RPBE on rescaled r2SCAN geometries predicts that one Ar atom captured by the Ti monovacancy in Al₃Ti (I4/mmm) (nearest neighbors of Ar: 12 Al) (remark: not checked against measurements; the lowest interstitial has a host atom off its site, which may take a high barrier to reach; in the undisturbed crystal it would dissolve less, bind to vacancies much more strongly and perhaps move faster) has an interstitial Ar–vacancy binding energy without zero-point correction (positive = attractive) of 3.37 eV and an energy released when the vacancy captures an interstitial Ar atom (positive if exothermic, with r²SCAN zero-point correction) of 3.37 eV.